First-principles data

trigonal Sc<sub>2</sub>Ge<sub>2</sub>Te<sub>5</sub> in P-3m1, Sb-on-Te substitution (next to 6 Ge), 1/20 substitution by DFT (LDA) → substitution energy 0.54 eV
monoclinic hafnium cobalt nickel silicide (HfCoNiSi<sub>2</sub>) in C2/m, Ge-on-Si substitution (next to 3 Co, 1 Ni and 1 Si), 1/12 substitution by r2SCAN+SOC (remark: doubtful: it includes the strain energy of another functional's geometry) → substitution energy 0.87 eV
rhombohedral Ba<sub>2</sub>HF<sub>3</sub> in R3m, Se-on-F substitution (site 3 of 3), 1/12 substitution by PBEsol+D3(BJ) (remark: doubtful: it includes the strain energy of another functional's geometry) → substitution energy 6.53 eV
trigonal Sn<sub>2</sub>S<sub>3</sub>Se in P3m1, As-on-Se substitution, 1/4 substitution by revPBE+D3(BJ) → substitution energy 1.60 eV
CuPt-ordered GaAlAs<sub>2</sub>, In-on-Ga substitution, 1/7 substitution by DFT-PBE → substitution energy 0.31 eV
C11b niobium disilicide, Mo-on-Nb substitution, 1/9 substitution by DFT-PBEsol → substitution energy -0.16 eV
trigonal SnSiGe<sub>2</sub> in P3m1, Ga-on-Sn substitution, 1/9 substitution by DFT (LDA) (remark: doubtful) → substitution energy -0.18 eV
tetragonal zinc cadmium indium oxide (ZnCdIn<sub>4</sub>O<sub>8</sub>) in I-4m2, Ga-on-In substitution, 1/8 substitution by DFT-r2SCAN (remark: doubtful) → substitution energy -0.49 eV
PbNi3SnS2 in R-3m, Ga substituting for Pb, 1 in 4 by rev-vdW-DF2 (remark: doubtful: it includes the strain energy of another functional's geometry) → substitution energy -0.10 eV
monoclinic Bi<sub>3</sub>SbTe<sub>6</sub> in Cm, Br-on-Te substitution (site 1 of 6), 1/18 substitution by PBE+D3(BJ) → substitution energy -0.35 eV
YCuAs2 in P4/nmm, Si substituting for As (4-fold site), 1 in 16 by PET-MAD-S 1.6 (machine-learned potential) → substitution energy 1.17 eV
tetragonal aluminum scandium gallium nitride (AlScGaN<sub>3</sub>) in I4mm, Cd-on-Ga substitution, 1/5 substitution by DFT-PBE (remark: doubtful: it includes the strain energy of another functional's geometry) → substitution energy 2.68 eV